Li₁₂Cu₃Se₂Br₁₃ (space group P1, No. 1) (close pair) was studied in LDA (remark: doubtful: it includes the strain energy of another functional's geometry), where its interaction energy of the pair (negative for attraction) equals 0.623 eV.

Li5C9PO10 (space group Cm) (far pair) was studied in r2SCAN+D3(BJ) (remark: doubtful: it relaxed to a cell whose proportions differ from the given one's by over 8%), where its interaction energy of the pair (negative for attraction) equals -2.503 eV.

Ga₁₁GeSe₆S₆ (space group P31m, No. 157) (close pair) was studied in rVV10 (remark: doubtful: the reference from which the result counts may be unsound), where its interaction energy of the pair (negative for attraction) equals -0.932 eV.

Within HSE, Au₆Ag₁₅Zn₁₀Ni₂ (space group C2/m, No. 12) (middle pair) (remark: doubtful: it includes the strain energy of another functional's geometry) is found to have an interaction energy of the pair (negative for attraction) of 0.075 eV.

Hf₈AgAu₇In₈ (space group P4̄m2, No. 115) (far pair) was studied in GGA-PBEsol, where its interaction energy of the pair (negative for attraction) equals -0.002 eV.

Ca₂Rh₂In₇Sn (space group Cm, No. 8) (far pair) was studied in HSE12s (remark: doubtful: it includes the strain energy of another functional's geometry), where its interaction energy of the pair (negative for attraction) equals 0.145 eV.

Cs₄Tl₂Rh₂BrCl₁₁ (space group Pm, No. 6) (middle pair) was studied in GGA-PBEsol, where its interaction energy of the pair (negative for attraction) equals -0.005 eV.

Mo4MgAl19 (space group P1) (close pair) was studied in PET-OMat-S (machine-learned potential), where its interaction energy of the pair (negative for attraction) equals 0.065 eV.

Within GGA-PBEsol, Na2Pb25Se27 (space group Immm) (close pair) (remark: doubtful) is found to have an interaction energy of the pair (negative for attraction) of 0.536 eV.

La3Zn8GaIn3 (space group P1) (far pair) was studied in SOGGA (remark: doubtful: it includes the strain energy of another functional's geometry), where its interaction energy of the pair (negative for attraction) equals 0.011 eV.

Mg₂Ag₄Ga₂OF₁₃ (space group P1, No. 1) (close pair) was studied in PET-OMat-S (machine-learned potential) (remark: doubtful: the cells may differ in a second way, such as a distortion that only some of them made, so their differences needn't come from the stated change), where its interaction energy of the pair (negative for attraction) equals 0.384 eV.

Mg2Cd4Hg2AsTe7 (space group P1) (close pair) was studied in PET-MAD-S 1.6+D3(BJ) (machine-learned potential), where its interaction energy of the pair (negative for attraction) equals 0.292 eV.